DFT results

| formula | space group | method | result |
|---|---|---|---|
| Y<sub>3</sub>Pt<sub>4</sub>Zn<sub>2</sub> | C2/m | DFT-r2SCAN | average Y Bader charge 1.82 e; average Pt Bader charge -1.45 e; average Zn Bader charge 0.18 e |
| Na<sub>3</sub>PtIn<sub>3</sub>O<sub>8</sub> | R-3m | DFT-r2SCAN | electron density-of-states effective mass 0.39 m_0; effective density of states in the conduction band at 300 K 6.1e+18 per cm³; E<sub>CB2</sub> − E<sub>CB1</sub> 1.15 eV; m<sub>h</sub>* 3.7 m_0; m<sub>h</sub>* (DOS) 9.8 m_0; valence-band effective DOS at 300 K 7.7e+20 per cm³ |